a single molybdenum adatom at an A-type step, with its square microfacet, on Rh(111) was studied in transition-state theory on RPBE with PBEsol's prefactor (remark: the same calculation in r2SCAN+rVV10 missed its lab check on barriers; the adatom is metastable, as it's lower once it enters or rearranges the surface), where its hopping rate per path for step descent at 25 °C equals 3.2e-06 s⁻¹, its hopping rate per path for step descent at 100 °C equals 0.014 s⁻¹, its hopping rate per path for step descent at 250 °C equals 190 s⁻¹ and its hopping rate per path for step descent at 400 °C equals 37000 s⁻¹.

Within transition-state theory on PBEsol with r2SCAN+rVV10's prefactor, a stepped Cu(100) surface with a single Ti adatom at a close-packed step (remark: the same calculation in r2SCAN+rVV10 missed its lab check on barriers) is found to have a hopping rate per path for step descent at 25 °C of 9.4e-08 s⁻¹, a hopping rate per path for step descent at 100 °C of 0.00086 s⁻¹, a hopping rate per path for step descent at 250 °C of 28 s⁻¹ and a hopping rate per path for step descent at 400 °C of 8800 s⁻¹.

an Mo adatom at a close-packed step on Mo(110) with Ti at alternate step-edge sites was studied in transition-state theory on PBEsol (remark: the same calculation in r2SCAN+rVV10 missed its lab check on barriers; the adatom is metastable, as it's lower once it enters or rearranges the surface; the added element's arrangement is assumed), where its hopping rate per path for step descent at 25 °C equals 1.3e-26 s⁻¹, its hopping rate per path for step descent at 100 °C equals 6.9e-19 s⁻¹, its hopping rate per path for step descent at 250 °C equals 4.3e-10 s⁻¹ and its hopping rate per path for step descent at 400 °C equals 3.2e-05 s⁻¹.

Within transition-state theory on PBEsol with r2SCAN+rVV10's prefactor, a single Ir adatom at a B step (with a triangular microfacet), with Zn in every second site of its edge, of Ir(111) (remark: the same calculation in r2SCAN+rVV10 missed its lab check on barriers; the adatom is metastable, as it's lower once it enters or rearranges the surface; the added element's arrangement is assumed) is found to have a hopping rate per path for step descent at 25 °C of 1.4e-08 s⁻¹, a hopping rate per path for step descent at 100 °C of 0.00016 s⁻¹, a hopping rate per path for step descent at 250 °C of 6.4 s⁻¹ and a hopping rate per path for step descent at 400 °C of 2300 s⁻¹.

Within transition-state theory on r2SCAN+rVV10 with PBEsol's prefactor, a single Mo adatom at an A step (with a square microfacet) of Ru(0001) (remark: this method missed its lab check on barriers; the slab's magnetism may be an artefact) is found to have a hopping rate per path for step descent at 25 °C of 9.5e-06 s⁻¹, a hopping rate per path for step descent at 100 °C of 0.030 s⁻¹, a hopping rate per path for step descent at 250 °C of 300 s⁻¹ and a hopping rate per path for step descent at 400 °C of 48000 s⁻¹.

Within transition-state theory on RPBE with r2SCAN+rVV10's prefactor, an Al adatom at a close-packed step edge on Al(100) (remark: the same calculation in r2SCAN+rVV10 missed its lab check on barriers) is found to have a hopping rate per path for step descent at 25 °C of 45 s⁻¹, a hopping rate per path for step descent at 100 °C of 8000 s⁻¹, a hopping rate per path for step descent at 250 °C of 2.9e+06 s⁻¹ and a hopping rate per path for step descent at 400 °C of 7.7e+07 s⁻¹.